orthorhombic Ga3In2P2Sb3 in No. 44 was studied in HSE06 hybrid DFT (remark: doubtful: it includes the strain energy of another functional's geometry), where its E_mix (ref. In5P2Sb3 and Ga5P2Sb3, both Imm2) equals -6.365 meV atom⁻¹.